Crystal	Symmetry	Method	Result
triclinic C19H10O3	P-1	r2SCAN+rVV10	density-of-states mass of conduction electrons 7.9 m₀; conduction-band effective DOS at 300 K 5.5e+20 per cm³; energy offset of the second conduction band from the first 0.28 eV; effective mass of a hole (m*_h) 2.6 m₀; DOS effective mass m*_DOS (holes) 2.2 m₀; N_v at 300 K 8.4e+19 per cm³
orthorhombic ZnSc2S4	Pnma	DFT (r2SCAN)	conduction-band effective mass 1.40 m₀
tetragonal Mn5Co4Ru	P4/mmm	DFT (r2SCAN)	absorption cross section per unit volume of a small sphere in water from 400 to 700 nm 9.9 μm²/μm³; absorption cross section per unit volume of a small sphere in water from 700 to 1350 nm 6.3 μm²/μm³
tetragonal MgPd3Zn2	P4/mmm	DFT (r2SCAN)	number of 4d electrons per palladium atom in filled states 9.6; palladium 4d band centre (filled states only, Fermi level at zero) -3.34 eV; number of 3d electrons per zinc atom in filled states 10; zinc 3d band centre (filled states only, Fermi level at zero) -7.50 eV
monoclinic K2NaBAs2	C2/m	r2SCAN+rVV10	ΔE_hull 29 meV atom⁻¹; cohesive energy of the solid 3.04 eV atom⁻¹; density ρ 2.54 g/cc
LaPd2In2	P21/m	DFT (r2SCAN)	C11 127 GPa; C12 61.2 GPa; C13 84.2 GPa; C22 131 GPa; C23 78.6 GPa; C33 104 GPa
La3RhAg2In3	P-62m	DFT (r2SCAN)	V_zz at the Ag nucleus 10.7 ×10²¹ V/m²; electric field gradient asymmetry η at the silver nucleus 0.00; V_zz at the In nucleus -6.05 ×10²¹ V/m²; electric field gradient asymmetry η at the indium nucleus 0.63; magnitude of the In quadrupole coupling constant 113 MHz; highest ν_NQR(In) 18.2 MHz
Fe8SiO12	P21/m	r2SCAN+U	mean atomic volume 10.6 A^3/atom